{"compound": "C40 HfSn₂(112̄1) slab", "method": "r2SCAN", "remark": "on (11−21), next to Hf", "barrier to splitting adsorbed H2O in r2SCAN [eV]": 0.57, "transition-state energy for splitting H2O in r2SCAN [eV]": -0.481}
{"compound": "Cu₂Au(010) slab", "space_group": "Cmcm, no. 63", "method": "r2SCAN", "remark": "on (010), O next to Au and Cu, H to Au", "barrier to splitting adsorbed H2O in r2SCAN [eV]": 1.45, "barrier to splitting gaseous H2O in r2SCAN [eV]": 1.13, "transition-state energy for splitting H2O in r2SCAN [eV]": 1.133}
{"compound": "Ag₅Ga₂(010) slab", "space_group": "C2/c, no. 15", "method": "r2SCAN", "remark": "on (010), next to Ga", "barrier to splitting adsorbed H2O in r2SCAN [eV]": 1.11, "barrier to splitting gaseous H2O in r2SCAN [eV]": 0.79, "energy of H2O's fragments side by side in r2SCAN [eV]": 0.27, "transition-state energy for splitting H2O in r2SCAN [eV]": 0.791}
{"compound": "LaNi₂Si(131) slab", "space_group": "Cmcm, no. 63", "method": "r2SCAN", "remark": "on (131), O next to La, H to La and Ni", "barrier to splitting adsorbed H2O in r2SCAN [eV]": 0.19, "transition-state energy for splitting H2O in r2SCAN [eV]": -0.661}
{"compound": "La₃CoSn₇(001) slab", "space_group": "Amm2, no. 38", "method": "r2SCAN", "remark": "on the La side of (001), O next to La, H to La and Sn", "barrier to splitting adsorbed H2O in r2SCAN [eV]": 0.54, "transition-state energy for splitting H2O in r2SCAN [eV]": -0.137}
{"compound": "Ta4W2Mo3", "space_group": "P-3m1", "system": "(11-20) surface", "method": "r2SCAN", "remark": "on (11−20), O next to Ta, H to Mo and Ta", "barrier to splitting adsorbed H2O in r2SCAN [eV]": 0.27, "transition-state energy for splitting H2O in r2SCAN [eV]": -0.442}
{"compound": "Mo₂CoB₂(112) slab", "space_group": "Immm, no. 71", "method": "r2SCAN", "remark": "on (112), nearest to Co and Mo", "barrier to splitting adsorbed H2O in r2SCAN [eV]": 0.62, "transition-state energy for splitting H2O in r2SCAN [eV]": -0.208}
{"compound": "V₈Tc(21̄1̄3) slab", "space_group": "R3̄, no. 148", "method": "r2SCAN", "remark": "on (2−1−13), next to V", "barrier to splitting adsorbed H2O in r2SCAN [eV]": 0.15, "transition-state energy for splitting H2O in r2SCAN [eV]": -0.537, "energy of H2O's fragments side by side in r2SCAN [eV]": -3.34}
{"compound": "Pd₆B(001) slab", "space_group": "C2/c, no. 15", "method": "r2SCAN", "remark": "on (001), next to Pd", "barrier to splitting adsorbed H2O in r2SCAN [eV]": 1.23, "barrier to splitting gaseous H2O in r2SCAN [eV]": 0.83, "energy of H2O's fragments side by side in r2SCAN [eV]": 0.23, "transition-state energy for splitting H2O in r2SCAN [eV]": 0.832}
{"compound": "Li₃Zn₂Ga₉(013) slab", "space_group": "Immm, no. 71", "method": "r2SCAN", "remark": "on (013), O next to Li, H to Ga", "barrier to splitting adsorbed H2O in r2SCAN [eV]": 0.38, "transition-state energy for splitting H2O in r2SCAN [eV]": -0.355}
{"compound": "Ti₃Rh₅(041) slab", "space_group": "Pbam, no. 55", "method": "r2SCAN", "remark": "on (041), O next to Ti, H to Rh and Ti", "barrier to splitting adsorbed H2O in r2SCAN [eV]": 0.27, "transition-state energy for splitting H2O in r2SCAN [eV]": -0.739, "energy of H2O's fragments side by side in r2SCAN [eV]": -2.05}
{"compound": "Zr₅Ge₃(0001) slab", "space_group": "P6₃/mcm, no. 193", "method": "r2SCAN", "remark": "on the Zr side of (0001), O next to Zr, H to Ge and Zr", "barrier to splitting adsorbed H2O in r2SCAN [eV]": 0.19, "transition-state energy for splitting H2O in r2SCAN [eV]": -0.744}
{"compound": "Ta₄NbC₄(001) slab", "space_group": "I4/m, no. 87", "method": "r2SCAN", "remark": "on (001), nearest to Ta", "barrier to splitting adsorbed H2O in r2SCAN [eV]": 0.58, "transition-state energy for splitting H2O in r2SCAN [eV]": -0.119}
{"compound": "ZrMoN(001) slab", "space_group": "P4/nmm, no. 129", "method": "r2SCAN", "remark": "on (001), O next to Zr, H to N and Zr", "barrier to splitting adsorbed H2O in r2SCAN [eV]": 0.25, "transition-state energy for splitting H2O in r2SCAN [eV]": -0.41}
{"compound": "HfZrIr", "space_group": "Fmmm", "system": "(111) surface", "method": "r2SCAN", "remark": "on (111), O next to Zr, H to Ir and Zr", "barrier to splitting adsorbed H2O in r2SCAN [eV]": 0.17, "transition-state energy for splitting H2O in r2SCAN [eV]": -0.937}
{"compound": "La4YTe7", "space_group": "Cm", "system": "(001) surface", "method": "r2SCAN", "remark": "on the first side of (001), O next to La, H to La and Te", "barrier to splitting adsorbed H2O in r2SCAN [eV]": 0.90, "energy of H2O's fragments side by side in r2SCAN [eV]": -0.61, "transition-state energy for splitting H2O in r2SCAN [eV]": -0.139}
{"compound": "Hf₃GaC₂(0001) slab", "space_group": "P6₃/mmc, no. 194", "method": "r2SCAN", "remark": "on the Hf side of (0001), next to Hf", "barrier to splitting adsorbed H2O in r2SCAN [eV]": 0.17, "energy of H2O's fragments side by side in r2SCAN [eV]": -4.62, "transition-state energy for splitting H2O in r2SCAN [eV]": -0.649}
{"compound": "LiFe₆Ge₅(0001) slab", "space_group": "R3̄m, no. 166", "method": "r2SCAN", "remark": "on the Fe side of (0001), next to Fe", "barrier to splitting adsorbed H2O in r2SCAN [eV]": 0.66, "barrier to splitting gaseous H2O in r2SCAN [eV]": 0.23, "energy of H2O's fragments side by side in r2SCAN [eV]": -1.32, "transition-state energy for splitting H2O in r2SCAN [eV]": 0.23}
{"compound": "LiNiRuSi", "space_group": "F-43m", "system": "(110) surface", "method": "r2SCAN", "remark": "on (110), O next to Li, H to Ru", "barrier to splitting adsorbed H2O in r2SCAN [eV]": 0.29, "transition-state energy for splitting H2O in r2SCAN [eV]": -0.378}
{"compound": "CeIn2Bi", "space_group": "P4/mmm", "system": "(111) surface", "method": "r2SCAN", "remark": "on (111), O next to Ce, H to Ce and In", "barrier to splitting adsorbed H2O in r2SCAN [eV]": 0.81, "energy of H2O's fragments side by side in r2SCAN [eV]": -1.02, "transition-state energy for splitting H2O in r2SCAN [eV]": -0.057}
{"compound": "NiGeSb(100) slab", "space_group": "P2₁/c, no. 14", "method": "r2SCAN", "remark": "on (100), O next to Sb, H to Ni", "barrier to splitting adsorbed H2O in r2SCAN [eV]": 1.06, "barrier to splitting gaseous H2O in r2SCAN [eV]": 0.85, "energy of H2O's fragments side by side in r2SCAN [eV]": -0.01, "transition-state energy for splitting H2O in r2SCAN [eV]": 0.85}
{"compound": "CaIn₂Bi(111) slab", "space_group": "P4/mmm, no. 123", "method": "r2SCAN", "remark": "on (111), O next to Ca, H to Ca and In", "barrier to splitting adsorbed H2O in r2SCAN [eV]": 1.12, "barrier to splitting gaseous H2O in r2SCAN [eV]": 0.35, "transition-state energy for splitting H2O in r2SCAN [eV]": 0.355}
{"compound": "LaNi4Pt", "space_group": "F-43m", "system": "(110) surface", "method": "r2SCAN", "remark": "on (110), O next to La and Ni, H to La and Pt", "barrier to splitting adsorbed H2O in r2SCAN [eV]": 0.05, "transition-state energy for splitting H2O in r2SCAN [eV]": -0.752}
{"compound": "Ni₄Pb₃Sn(001) slab", "space_group": "Pmmn, no. 59", "method": "r2SCAN", "remark": "on (001), nearest to Ni", "barrier to splitting adsorbed H2O in r2SCAN [eV]": 0.85, "barrier to splitting gaseous H2O in r2SCAN [eV]": 0.62, "transition-state energy for splitting H2O in r2SCAN [eV]": 0.617}